When an O atom (bonded to 1 In and 2 Ga; 2.32 Å from the defect) at an O vacancy (charge +2; the missing O was bonded to 2 In, 1 Ga and 1 Zn; nearest metals In at 2.3 Å, Zn at 2.4 Å, In at 2.4 Å, Ga at 2.7 Å and Zn at 3.2 Å) in amorphous InGaZnO4 (cooled at 3 K/ps) is calculated with DFT (r2SCAN) (remark: not checked against measurements; a learned potential made the glass; without the cell's charged background, about 0.2 eV higher per unit of positive charge; with the core hole its sign may differ), the initial-state O 1s core-level binding energy shift relative to the O average in the defect-free film is 0.21 eV and the O 1s BE shift (initial state only, same atom, defective minus pristine) is 0.38 eV.